formula, symmetry, functional, result, lab value
neodymium gallium garnet (Ga5Nd3O12), -, r2SCAN, calculated density 6.56 g/cm³; E_compound − E_competing phases -27 meV/atom, "density 6.614 g/cm³ (garnet, cubic, 293 K, X-ray)"
Fe3Rh, I4/mmm, revTPSS, calculated density 9.52 g/cm³; total density of states (TDOS) at E_F 0.71 per eV per atom, -
AsMo2Si, P-6m2, r2SCAN, calculated density 7.92 g/cm³; E_compound − E_competing phases 88 meV/atom; crystal binding energy relative to isolated atoms 4.97 eV per atom; total density of states (TDOS) at E_F 0.50 per eV per atom, -
Cs2GaTe4Tl, C2, r2SCAN, calculated density 4.93 g/cm³; E_compound − E_competing phases 42 meV/atom; crystal binding energy relative to isolated atoms 2.69 eV per atom, -
Co9S8, Fm-3m, r2SCAN, calculated density 5.68 g/cm³; crystal binding energy relative to isolated atoms 4.32 eV per atom; total density of states (TDOS) at E_F 0.298 per eV per atom, "density 5.34 g/cm³ (pentlandite, X-ray cell), cohesive energy 4.23 eV per atom"
AgCuGaHgS4, I-4, r2SCAN, calculated density 5.55 g/cm³; E_compound − E_competing phases 47 meV/atom; crystal binding energy relative to isolated atoms 3.14 eV per atom; total density of states (TDOS) at E_F 0.67 per eV per atom, -
HgCdIn4Se8, F-43m, r2SCAN, calculated density 6.20 g/cm³; E_compound − E_competing phases 19 meV/atom; crystal binding energy relative to isolated atoms 2.89 eV per atom, -
merenskyite (PdTe2), -, optB86b-vdW, calculated density 8.12 g/cm³; E_compound − E_competing phases -47 meV/atom; total density of states (TDOS) at E_F 0.50 per eV per atom, "density 8.33 g/cm³ (Cd(OH)2 (C6) type, single crystal, pycnometry)"
O2Si, C2/m, r2SCAN, calculated density 2.66 g/cm³; E_compound − E_competing phases 311 meV/atom; crystal binding energy relative to isolated atoms 6.16 eV per atom, O2Si (phase not stated): cohesive energy 6.4428 eV per atom (298 K); O2Si (α): density 2.6 g/cm³
N14Sc9Ti4, P-1, r2SCAN, calculated density 4.39 g/cm³; E_compound − E_competing phases 22 meV/atom; crystal binding energy relative to isolated atoms 6.54 eV per atom; total density of states (TDOS) at E_F 0.11 per eV per atom, -
SrW6Br6Cl8, R-3, r2SCAN, calculated density 4.92 g/cm³; E_compound − E_competing phases 24 meV/atom; crystal binding energy relative to isolated atoms 4.28 eV per atom, -
LiTiIrSi, F-43m, r2SCAN, calculated density 8.65 g/cm³; E_compound − E_competing phases -116 meV/atom; crystal binding energy relative to isolated atoms 5.43 eV per atom, -
GeCl3, R-3c, r2SCAN, calculated density 3.06 g/cm³; E_compound − E_competing phases 281 meV/atom; crystal binding energy relative to isolated atoms 2.67 eV per atom; total density of states (TDOS) at E_F 0.40 per eV per atom, -
CaO4Ta2, Pbcm, r2SCAN, calculated density 8.83 g/cm³; E_compound − E_competing phases 54 meV/atom; crystal binding energy relative to isolated atoms 7.08 eV per atom, -
Bi12Ga4Rb4SiZn6, I-43m, r2SCAN, calculated density 7.14 g/cm³; crystal binding energy relative to isolated atoms 2.22 eV per atom, -
Cs2SnTe4Zn, C2/c, r2SCAN+rVV10, calculated density 4.89 g/cm³; E_compound − E_competing phases -10 meV/atom; crystal binding energy relative to isolated atoms 2.90 eV per atom, -